Simulation summary

Calculations on HP2-SiS2 with r2SCAN yield a lattice vibrational free energy at 50 K of 56 meV/atom, a lattice vibrational free energy at 100 K of 54 meV/atom, a lattice vibrational free energy at 200 K of 42 meV/atom, a lattice vibrational free energy at 298 K of 22 meV/atom, a lattice vibrational free energy at 600 K of -79 meV/atom and a lattice vibrational free energy at 1000 K of -268 meV/atom.
With r2SCAN+rVV10, we obtain for tetragonal Cs2HgO2 (I4/mmm, #139) a lattice vibrational free energy at 50 K of 30 meV/atom, a lattice vibrational free energy at 100 K of 22 meV/atom, a lattice vibrational free energy at 200 K of -7 meV/atom, a lattice vibrational free energy at 298 K of -46 meV/atom, a lattice vibrational free energy at 600 K of -209 meV/atom and a lattice vibrational free energy at 1000 K of -482 meV/atom.
With r2SCAN, we obtain for rhombohedral Cs3(B12H12)I (R-3m, #166) a lattice vibrational free energy at 50 K of 166 meV/atom, a lattice vibrational free energy at 100 K of 163 meV/atom, a lattice vibrational free energy at 200 K of 154 meV/atom, a lattice vibrational free energy at 298 K of 141 meV/atom, a lattice vibrational free energy at 600 K of 81 meV/atom and a lattice vibrational free energy at 1000 K of -41 meV/atom.
Calculations on wurtzite-stannite Cu2MgSiSe4 with r2SCAN yield a lattice vibrational free energy at 50 K of 33 meV/atom, a lattice vibrational free energy at 100 K of 28 meV/atom, a lattice vibrational free energy at 200 K of 8 meV/atom, a lattice vibrational free energy at 298 K of -22 meV/atom, a lattice vibrational free energy at 600 K of -158 meV/atom and a lattice vibrational free energy at 1000 K of -397 meV/atom.
Calculations on rhombohedral LaCr3(BO3)4 (R32, #155) with r2SCAN+U yield a lattice vibrational free energy at 50 K of 101 meV/atom, a lattice vibrational free energy at 100 K of 101 meV/atom, a lattice vibrational free energy at 200 K of 95 meV/atom, a lattice vibrational free energy at 298 K of 84 meV/atom, a lattice vibrational free energy at 600 K of 20 meV/atom and a lattice vibrational free energy at 1000 K of -116 meV/atom.
With r2SCAN+rVV10, we obtain for monoclinic NH4Gd(C2O4)2·H2O (P2/c, #13) a lattice vibrational free energy at 50 K of 171 meV/atom, a lattice vibrational free energy at 100 K of 170 meV/atom, a lattice vibrational free energy at 200 K of 163 meV/atom, a lattice vibrational free energy at 298 K of 150 meV/atom, a lattice vibrational free energy at 600 K of 88 meV/atom and a lattice vibrational free energy at 1000 K of -36 meV/atom.
With r2SCAN+rVV10, we obtain for monoclinic SiSeS (P2_1/c, #14) a lattice vibrational free energy at 50 K of 48 meV/atom, a lattice vibrational free energy at 100 K of 44 meV/atom, a lattice vibrational free energy at 200 K of 28 meV/atom, a lattice vibrational free energy at 298 K of 3 meV/atom, a lattice vibrational free energy at 600 K of -113 meV/atom and a lattice vibrational free energy at 1000 K of -324 meV/atom.
Calculations on orthorhombic Er2B2O5Cl2 (Pbam, #55) with r2SCAN yield a lattice vibrational free energy at 50 K of 82 meV/atom, a lattice vibrational free energy at 100 K of 79 meV/atom, a lattice vibrational free energy at 200 K of 66 meV/atom, a lattice vibrational free energy at 298 K of 46 meV/atom, a lattice vibrational free energy at 600 K of -50 meV/atom and a lattice vibrational free energy at 1000 K of -228 meV/atom.
With r2SCAN+U, we obtain for Y2NiRhO6 (P21/c) a lattice vibrational free energy at 50 K of 62 meV/atom, a lattice vibrational free energy at 100 K of 61 meV/atom, a lattice vibrational free energy at 200 K of 52 meV/atom, a lattice vibrational free energy at 298 K of 36 meV/atom, a lattice vibrational free energy at 600 K of -51 meV/atom and a lattice vibrational free energy at 1000 K of -222 meV/atom.
With r2SCAN, we obtain for rhombohedral Li5Sn2 (R-3m, #166) a lattice vibrational free energy at 50 K of 42 meV/atom, a lattice vibrational free energy at 100 K of 39 meV/atom, a lattice vibrational free energy at 200 K of 24 meV/atom, a lattice vibrational free energy at 298 K of -1 meV/atom, a lattice vibrational free energy at 600 K of -118 meV/atom and a lattice vibrational free energy at 1000 K of -331 meV/atom.
With r2SCAN, we obtain for MnGa (R-3m) a lattice vibrational free energy at 50 K of 30 meV/atom, a lattice vibrational free energy at 100 K of 27 meV/atom, a lattice vibrational free energy at 200 K of 8 meV/atom, a lattice vibrational free energy at 298 K of -22 meV/atom, a lattice vibrational free energy at 600 K of -156 meV/atom and a lattice vibrational free energy at 1000 K of -393 meV/atom.
With r2SCAN, we obtain for YTiO3F (C2/m) a lattice vibrational free energy at 50 K of 65 meV/atom, a lattice vibrational free energy at 100 K of 63 meV/atom, a lattice vibrational free energy at 200 K of 55 meV/atom, a lattice vibrational free energy at 298 K of 38 meV/atom, a lattice vibrational free energy at 600 K of -48 meV/atom and a lattice vibrational free energy at 1000 K of -219 meV/atom.
Calculations on trigonal ordered Cd0.25Zn0.75O (P3m1, #156) with r2SCAN yield a lattice vibrational free energy at 50 K of 55 meV/atom, a lattice vibrational free energy at 100 K of 52 meV/atom, a lattice vibrational free energy at 200 K of 39 meV/atom, a lattice vibrational free energy at 298 K of 18 meV/atom, a lattice vibrational free energy at 600 K of -84 meV/atom and a lattice vibrational free energy at 1000 K of -277 meV/atom.
Calculations on laihunite (Fe3Si2O8) with r2SCAN+U yield a lattice vibrational free energy at 50 K of 83 meV/atom, a lattice vibrational free energy at 100 K of 82 meV/atom, a lattice vibrational free energy at 200 K of 76 meV/atom, a lattice vibrational free energy at 298 K of 63 meV/atom, a lattice vibrational free energy at 600 K of -9 meV/atom and a lattice vibrational free energy at 1000 K of -157 meV/atom.
With r2SCAN+U+rVV10, we obtain for tetragonal Cs3CoBr5 (I4/mcm, #140) a lattice vibrational free energy at 50 K of 13 meV/atom, a lattice vibrational free energy at 100 K of 2 meV/atom, a lattice vibrational free energy at 200 K of -35 meV/atom, a lattice vibrational free energy at 298 K of -84 meV/atom, a lattice vibrational free energy at 600 K of -278 meV/atom and a lattice vibrational free energy at 1000 K of -596 meV/atom.
With r2SCAN+U, we obtain for Ba2MnIrO6 (Fm-3m) a lattice vibrational free energy at 50 K of 49 meV/atom, a lattice vibrational free energy at 100 K of 46 meV/atom, a lattice vibrational free energy at 200 K of 32 meV/atom, a lattice vibrational free energy at 298 K of 9 meV/atom, a lattice vibrational free energy at 600 K of -102 meV/atom and a lattice vibrational free energy at 1000 K of -307 meV/atom.